Within r²SCAN, Ge [Fd-3m] (under a constant hydrostatic tension of 2 GPa, in tension along [100], other stresses relaxed, stress and strain counted from the hydrostatic state) is found to have a distance between the Ge-Ge neighbours that the load stretches most (at 12.5% tensile strain) of 2.563 Å, a distance between the Ge-Ge neighbours that the load stretches most (at 15% tensile strain) of 2.583 Å, a distance between the Ge-Ge neighbours that the load stretches most (at 17.5% tensile strain) of 2.602 Å, a distance between the Ge-Ge neighbours that the load stretches most (at 20% tensile strain) of 2.622 Å, a distance between the Ge-Ge neighbours that the load stretches most (at 22.5% tensile strain) of 2.642 Å and a distance between the Ge-Ge neighbours that the load stretches most (at 25% tensile strain) of 2.664 Å.